DFT results

According to r²SCAN+rVV10, the etch step *AuF2 + *F → AuF3(g) (the Au is an adatom, and takes F from the terrace) on Au(111) with 3.4 F/nm² on the terrace (1.16 nm² supercell) has a zero-point correction to the activation barrier of 0.01 eV and a ZPE correction to the reaction energy toward the non-interacting products of 0.00 eV.
At the r²SCAN+rVV10 level, the reaction Mo(PhEt)2 → C16H19Mo* + H* (by C-H scission; Mo(PhEt)2 = bis(ethylbenzene)molybdenum) on bare Ru(0001) (1.01 nm² cell) (remark: crowded by its periodic images) shows a Bader charge of the reacting Ru atom at the transition state of 0.05 e, a Bader charge of the reacting C atom at the transition state of -0.32 e and a Bader charge of the reacting H atom at the transition state of -0.03 e.
At the r²SCAN+rVV10//rev-vdW-DF2 level, RuH2(PF3)4/RuSi(110) (CsCl-type, Ru/Si-terminated) (remark: the same calculation in rev-vdW-DF2 missed its lab check on binding energies) shows a harmonic ΔG_ads at 200 °C, 10 Pa of 0.32 eV, a harmonic ΔG_ads at 300 °C, 10 Pa of 0.63 eV and a harmonic ΔG_ads at 400 °C, 10 Pa of 0.93 eV.
According to PBEsol ΔSCF on r²SCAN+rVV10 geometries, an O atom (bonded to H and C, and to Ga of the surface; donating an H bond to O) of intact adsorbed iPrOH on amorphous InGaZnO4 with 6.9 OH groups/nm² (coverage = 0.86/nm2) (remark: its lab check passed, but had no case like this; one small patch, and a learned potential made the glass; the surface is metastable, as it has a lower form) has a BE(O 1s) relative to E_vac of the surface prior to adsorption (single-line experimental calibration) of 537.79 eV and a XPS chemical shift of O 1s from the substrate component of 3.15 eV.
At the r2SCAN level, a Mo atom occupying a Ta lattice site (Mo(Ta)) in Ta2N (No. 162) (remark: not checked against measurements) shows a Mo impurity formation energy, referenced to bulk Mo and bulk Ta of 1.07 eV.
According to optB88-vdW//rev-vdW-DF2, the reaction MoOCl3* → MoOCl2* + Cl* on Mo/Si-terminated tetragonal MoSi2(110) (remark: the same calculation in rev-vdW-DF2 missed its lab check) has an activation energy from the adsorbed reactant of 0.34 eV and a TS energy vs. gas-phase reactant of -4.23 eV.
At the one-shot HSE06 on r²SCAN+rVV10 orbitals and geometries level, a T-phase (P42/nmc) ZrO2 (101) film with 5 layers of metal ions and vacuum on both sides (indexed with a = 3.6 Å, b = 3.6 Å, c = 5.2 Å, 4 × (O → 2 F) per 45 Å² surface cell on each side) (remark: not checked against measurements; it may have no barrier to the lower form; only metastable; the k-mesh can miss a band edge) shows an electron affinity measured from the bulk E_C to the mean of the two surface vacuum levels of 3.12 eV.
At the transition-state theory on HSE06-D3(BJ)//r²SCAN+rVV10 level, the reaction OctSH → C8H17S* + H* (by S-H scission, opening one of the surface's Si-N bonds; OctSH = 1-octanethiol) on amorphous Si3N4 surface with 4.3 NH2 nm⁻² and 4.3 NH nm⁻² (2.33 nm² periodic slab, gas held at 10 Pa) (remark: r2SCAN+rVV10 missed its lab check on sticking probabilities; its edge-sharing tetrahedra may be unusually reactive; one patch of a glass that a learned potential made; the slab has a lower form; with estimated vibrations) shows a log10 of the first-order rate constant for reaction of the adsorbed species, in s⁻¹, at 250 °C of 1.8.
According to a collision-limit estimate on PBE0-D3(BJ), the gas-phase reaction HfCl3(acac) → HfCl2(acac) + Cl (acac: acetylacetonato) (remark: not checked against measurements) has a log10 of the upper limit to the high-pressure-limit rate constant (s⁻¹) at 200 °C of -29.0, a log10 of the upper limit to the high-pressure-limit rate constant (s⁻¹) at 300 °C of -21.1 and a log10 of the upper limit to the high-pressure-limit rate constant (s⁻¹) at 400 °C of -15.5.
According to r²SCAN with HSE06 band edges, a Cu interstitial defect (Cu(i)) in tausonite (TiSrO3) (using elemental reference phases for the atomic chemical potentials) (remark: a lower state may be missing; not checked against measurements) has a formation energy for E_F in the middle of the band gap of 2.33 eV and a most stable charge state with the Fermi level at midgap of 2 e.
At the HSE06 on r²SCAN geometries level, an O atom (bonded to 1 In and 3 Zn at 1.96 to 2.23 Å) (the lower in coupling of 2 such) in In-Zn-O in the amorphous phase (In:Zn at. ratio 1:5) (quenched sample no. 2, free of defects) (remark: such values missed their lab check; a learned potential made the glass) shows a NQCC C_Q for ¹⁷O of -3.09 MHz.
At the r2SCAN level, wz-AlN with a cation-site In concentration of 25% (stress-free, Al36In12N48 SQS supercell, one configuration) (remark: the same calculation in r2SCAN+rVV10 missed its lab check) shows an electromechanical coupling coefficient k_t² of 5.2 %.
According to LAK on r²SCAN geometries, 4H-SiC (space group P6₃mc) in which As replaces 2.08% of the C atoms (1.0×10²¹ cm⁻³) (periodically repeated neutral dopants, h site coordinated by 4 Si, r2SCAN lattice constants of the pristine host, site symmetry 3m, no SOC) (remark: not checked against measurements; another form is close in energy, and other methods may prefer it) has a scattering potential of the dopant for conduction electrons (product of cell volume and r.m.s. matrix element, wave vector change 1.18 Å⁻¹, 0.00 eV from the band edge) of 77 eV Å³.
At the ωB97X-D3(BJ) level, gaseous IrBr3⁻ (doublet, anion of: iridium tribromide) (remark: a ground state's spin is unsure) shows a Hirshfeld partial charge on iridium of -0.03 e, a lowest Hirshfeld partial charge on any Br atom of -0.34 e, a highest Hirshfeld charge on any Br atom of -0.29 e, an Ir Hirshfeld spin population of 0.85, a lowest Hirshfeld spin population on a single Br atom of -0.02 and a highest Br Hirshfeld spin population of 0.08.
According to RPBE//r²SCAN+rVV10, the ligand transfer Cl* + Hacac → acac* + HCl, which hands acac to a top Mg atom (originally bonded to 5 Cl) on MgCl2(10-14) (1.56 nm² cell) (remark: not checked against measurements; includes a rearrangement after desorption) has an E_des of the gaseous product of -0.32 eV.
According to PBEsol on rescaled r²SCAN geometries, a freestanding 1.1 nm (111) film of Rh (No. 225) (5 atomic planes, ordered array of 8 H adatoms per nm² on the upper surface) (remark: not checked against measurements) has an adsorption energy per H atom relative to ½ H2 (negative = bound, no ZPE) of -0.74 eV.
According to r2SCAN, V_O defect in the interface region of a-Al2O3 on a-SiO2 (site with 1 Al and 1 Si neighbors in amorphous SiO2, 0.1 Å away from interface 2) (remark: one site in one model; a nearby site is lower; a lower state of another sort isn't counted; includes a wider rearrangement of the stack; not converged with the cell's size; the same calculation in HSE06 missed its lab check) has an effective correlation energy U (negative for negative-U behavior), charge state +1 of -0.46 eV.
At the r2SCAN level, H inserted interstitially at a Σ3 symmetric tilt grain boundary in BCC Mo (boundary plane (111), tilt axis [1-10]) (one H per 0.17 nm² of grain boundary, 0 K tensile test along the boundary normal without Poisson contraction, 30-site bicrystal, smallest width 4.5 Å, boundary separation 14 Å, strain referenced to the pristine bicrystal length, tensile positive) shows a normal traction at 0% strain of -2.7 GPa, a normal traction at 3% strain of 7.7 GPa, a normal traction at 6% strain of 16.1 GPa, a normal traction at 9% strain of 22.4 GPa, a normal traction at 12% strain of 27.3 GPa and a normal traction at 15% strain of 31.3 GPa.
According to r²SCAN+rVV10, hydroxylated β-Ga2O3(010), with 5.8 terminal OH and 5.8 bridging OH per nm², after replacing 11.6 OH per nm² by Cl (1.37 nm² cell) (remark: a rebuilt layer, which a real surface needn't reach) has a pre-modification mean Bader charge, lifted surface Ga bonded to 4 added Cl of 1.95 e and a ⟨q_Bader⟩ after modification, lifted surface Ga bonded to 4 added Cl of 1.66 e.
At the transition-state theory on HSE06-D3(BJ)//r²SCAN+rVV10 level, the reaction O-H* + Ru(EtCp)2 → O-Ru(EtCp)* + EtCpH (Ru(EtCp)2 = bis(ethylcyclopentadienyl)ruthenium) at a full inhibitor layer of (dimethylamino)trimethylsilane (bound by SiMe3(NMe2) + H* → SiC3H9* + C2H7N; 2.8 per nm²) on amorphous SiO2 with 4.1 OH per nm² (1.45 nm² cell, gas at 10 Pa) (remark: not checked against measurements; a higher saddle may lie on the way; an unconfirmed saddle; one patch of a glass that a learned potential made; the slab has a lower form; with estimated vibrations) shows a log10 of the net rate per site in s⁻¹ at 150 °C, ignoring competing reactions of -49.2, a log10 of the net rate per site in s⁻¹ at 250 °C, ignoring competing reactions of -40.4 and a log10 of the net rate per site in s⁻¹ at 350 °C, ignoring competing reactions of -34.4.
According to PBEsol, wurtzite Al0.67Sc0.33N co-doped with 2.08% C and 2.08% O on the anion sublattice (σ = 0, monodomain, single SQS configuration, Al32Sc16CN46O) (remark: the same calculation in r2SCAN+rVV10 missed its lab check) has a piezo coefficient d33 of 29.1 pm/V, a piezo coefficient d31 of -10.3 pm/V, a piezo coefficient d15 of -2.5 pm/V and an effective thin-film piezoelectric constant d33,f, clamped in plane, along c of 14.63 pm/V.
At the r²SCAN+rVV10 level, the band of the bend of GeH bonded to three Ge (2 modes per cell) at the reacting site after the step SiH3* → SiH* + H2(g) (at two bonded surface atoms (Ge-SiH3 and Ge-H)) on otherwise H-terminated Ge(110) (1.4 nm² surface cell) (remark: the product may have lower forms) shows an ω_harm (intensity-weighted mean) of 572 cm-1 and a harmonic band position after H → D exchange of 408 cm-1.
According to RPBE, a Ti atom occupying a Ni lattice site (Ti(Ni)) in NiSi2 (No. 225) (remark: not checked against measurements) has a principal value of the isotropic elastic dipole tensor, P (positive = expansive) of 10.2 eV.
According to r2SCAN, H interstitial in 5:1:6 (In:Ga:Zn) amorphous In-Ga-Zn oxide (H bound to Zn/In at 1.68/1.96 Å, q = -1, no O closer to H than the one at 2.67 Å) (remark: a learned potential made the glass; this method's wavenumbers just missed their lab check) has a highest harmonic wavenumber of H of 1425 cm-1 and a Q_B(H) of -0.45 e.